First-principles data

Within PET-OMAD-S (machine-learned potential), tetragonal PbSnCs₄Cl₁₂ in P4/mmm is found to have an E_form of -1.5 eV per atom.
The (010) face of orthorhombic Cd₃SeTe₂ in Imm2 (film 20.2 angstroms in thickness) was studied in HSE06@PBE, where its computed band gap equals 1.5 eV.